Computed values

1. As1 Au3 Ba1 Ge4 Sr1 in Pmm2: SevenNet-0 (machine-learned potential) Hill-averaged shear modulus GH 4.89 GPa, Hill Young's modulus EH 14.29 GPa, VRH Poisson's ratio 0.461, longitudinal acoustic velocity (polycrystalline average) 2.826 km/s, speed of sound (shear waves, polycrystal) 0.764 km/s, Debye temperature ΘD from the average sound velocity 90.75 K
2. Ba1 H1 O2 V1 in P4/mmm: AM05 heat of formation -2.04 eV atom⁻¹
3. Cd1 S4 Te2 Zn5 in R3: PBEsol C13 38.77 GPa, C33 120.5 GPa, C44 21.59 GPa, VRH Poisson's ratio 0.318, longitudinal acoustic velocity (polycrystalline average) 4.469 km/s, speed of sound (shear waves, polycrystal) 2.310 km/s
4. LiBa2CuO4 in P4/mmm: HSE06 calculated Eg^dir 2.348 eV
5. Mg5AgIn in P4/mmm: GAM electronic DOS in a window of about ±0.2 eV centered on the Fermi energy 0.341 states/eV per atom
6. Se1 Sn1 Zn1 in P3m1: OFR2 electronic DOS in a window of about ±0.2 eV centered on the Fermi energy 0.339 states/eV per atom, average electron speed at the Fermi level 8.351 10⁵ m/s
7. I1 Sb1 Sr2 in R3̄m: rev-vdW-DF2 calculated band gap 1.23 eV
8. Rh4CoNiAl6 in C2/m: r2SCAN bulk elastic modulus 203 GPa
9. Co4PdPt3 in Cm: PBEsol net spin moment 1.12 μ_B/atom
10. C₁₂H₃₂N₂Se₉ in C2: rVV10 (remark: without LO-TO splitting) highest phonon wavenumber at q = 0 (without LO–TO splitting) 3202 cm-1
11. C8H6BrN3O2 in P-1, -2.4% biaxial strain in the (001) plane: r2SCAN+D3(BJ) E_strain 1.532 meV atom⁻¹, average in-plane stress (σxx + σyy)/2 (tensile > 0) -1.081 GPa
12. Br1 Rh1 Te1 in P3m1: DD-RSH-CAM calculated band gap 1.45 eV
13. WTiSi2 in Pmn21, -2.4% biaxial strain in the (010) plane: r2SCAN electronic DOS in a window of about ±0.2 eV centered on the Fermi energy 0.537 states/eV per atom, E_strain 18.63 meV atom⁻¹, average in-plane stress (σxx + σyy)/2 (tensile > 0) -8.406 GPa
14. Ti3Al3CN5 in P3m1: HSE06 electronic DOS in a window of about ±0.4 eV centered on the Fermi energy 0.137 states/eV per atom
15. Br5 C2 Cl6 Se1 Ta1 in Cmc2₁: r2SCAN+D3(BJ) calculated Eg^dir 2.111 eV
16. Na1 Sn2 Te3 in Immm: PBEsol atomic volume 29.9 Å³ per atom
17. CaGe2P2 in R-3m, +0.8% biaxial strain in the (0001) plane: PBEsol electronic DOS in a window of about ±0.2 eV centered on the Fermi energy 0.083 states/eV per atom, E_strain 1.102 meV atom⁻¹, average in-plane stress (σxx + σyy)/2 (tensile > 0) 1.195 GPa
18. Ge3 Pb1 in I4̄2d: PET-OMat-S (machine-learned potential) bulk elastic modulus 47 GPa
19. Ag1 Al3 Ni2 in P3m1: PBEsol+DMFT largest local d moment surviving at long times in the paramagnet 0.090 Bohr magnetons, largest instantaneous d-shell magnetic moment 0.966 Bohr magnetons, quasiparticle mass renormalization 1.226
20. Al2 C1 Si1 in R3̄m: LDA (remark: doubtful: it includes the strain energy of another functional's geometry) heat of formation 0.10 eV atom⁻¹
21. S5 Sn6 in C2/m, ε_[001] = +0.8%, uniaxial: r2SCAN atomic volume 25.2 Å³ per atom
22. Bi2 Lu1 Y1 in P4/mmm, lattice fixed to that of YUBi₂: PET-OMat-S (machine-learned potential) lowest ω_opt(Γ) (< 0 if imaginary) 38.36 cm-1
23. Pt2PbGe2 in P63/mmc: PBEsol lowest ω_opt(Γ) (< 0 if imaginary) 33.68 cm-1
24. Mg2 Pb1 Te4 Zn1 in Pm: PBEsol heat of formation -0.50 eV atom⁻¹